Computed values

Task: estimate the HSE06 result for an O vacancy with added NH near the interface of nitrided SiO2 on the polar faces of 4H-SiC (0.9 Å into the amorphous SiO2 from interface 1, the Si face, (0001), of 4H-SiC against nitrided SiO2) (remark: one site in one model; the passivant doesn't stay bonded at the defect; includes a wider rearrangement of the stack; its rebonding leaves an atom further out short of a bond; this method missed its lab check).
Answer: position of the +2/0 charge transition level relative to the valence-band maximum of 4H-SiC 0.89 eV